r2SCAN run on Ca2TiO4 in Pbca finished: optical dielectric constant calculated with r2SCAN = 4.56
r2SCAN run on Li3BN2 in P4_2/mnm finished: optical dielectric constant calculated with r2SCAN = 3.65
r2SCAN run on spodumene (LiAlSi2O6) finished: optical dielectric constant calculated with r2SCAN = 2.76
r2SCAN run on HgTiO3 in R3c finished: optical dielectric constant calculated with r2SCAN = 7.00